Simulation summary

Task: estimate the DFT-r2SCAN result for BaAg2SnS4 [I222, #23] (at 300 K).
Answer: phonon frequency below which 50% of the heat is carried for a grain size of 100 nm 30 cm^-1 and phonon frequency below which 90% of the heat is carried for a grain size of 100 nm 172 cm^-1